r2SCAN predicts that C₂Nb₂Ti(011̄5) surface [R3̄m] has an E_surf of 2.25 J/m².
r2SCAN+rVV10 predicts that tetragonal CoPt(100) deposited on cubic CoSi₂(110) has a W_sep of 4.33 J/m², a minimum distance across the interface d_min of 2.38 Å and a Φ(film) − Φ(substrate) of -0.284 eV.